Computed values

Within r²SCAN, Bi substituting for Te (site 5 of 6) in HfMo3Se2Te6 (P3m1) (1 in 24) is found to have a DOS within ~0.4 eV of EF of 0.294 states/eV per atom.
A neutral V_{Hf} center (site 2 of 3) in Hf3ZrC2S2 (P3m1) (32-atom cell) was studied in r²SCAN, where its average outward breathing displacement of the defect's nearest neighbours equals 0.108 Å and its maximum host-atom displacement equals 0.108 Å.
Within HSE06, SrCuO6I (P312) is found to have a maximum local spin moment of 1.096 μB.
Within PBEsol, diyttrium carbide (P-3m1) is found to have a DOS within ~0.2 eV of EF of 0.983 states/eV per atom and an average band velocity magnitude at EF of 2.393 10⁵ m/s.
Within PBEsol, the (001) facet of wolframite-type gallium tantalate (12.4 Å film) is found to have a specific surface energy of 1.49 J/m2.
CaBi2O6 (P-31m) was studied in HSE06, where its lattice parameter a equals 5.513 Å, its c-axis length equals 5.045 Å, its ρ equals 6.927 g/cm³, its mean nearest-neighbor separation equals 2.134 Å and its mean bond length at the Bi site for 6-fold coordination equals 2.097 Å.
Within HSE06+D3(BJ), a neutral S vacancy (site 1 of 4) in Sn3PtS4Se4 (Pm) (24-atom cell, from the pure elements) (remark: doubtful: it includes the strain energy of another functional's geometry) is found to have a ΔEf of 1.95 eV.
Within r²SCAN, Mo3Se3I (R-3) is found to have a lattice parameter a of 10.21 Å and a c-axis length of 10.83 Å.
A neutral V_{Br} center in Cs2KCrBr6 (Fm-3m) (30-atom cell) was studied in PBEsol, where its theoretical widest band gap in the vicinity of the Fermi level equals 0.494 eV and its theoretical HOMO-LUMO gap equals 0.000 eV.
Within r²SCAN, the (110) facet of Ta3Mo (Fm-3m) (9.2 Å film) is found to have a mean nearest-neighbor separation of 2.724 Å, a slab thickness between the outermost nuclei of 6.902 Å and a shortest interatomic contact of 2.699 Å.
ScZr3In3 (P6_3/m) was studied in PET-MAD-S 1.6 (machine-learned potential), where its second-order elastic constant C44 equals 20.30 GPa, its Poisson's ratio (Hill) equals 0.351, its longitudinal sound velocity vl (polycrystalline) equals 3.822 km/s, its shear sound speed (polycrystalline) equals 1.830 km/s and its θD from elastic constants equals 216.0 K.
Within SOGGA, the (010) facet of tungsten diphosphide (C2/m) (9.4 Å film) is found to have a DOS within ~0.2 eV of EF of 0.458 states/eV per atom.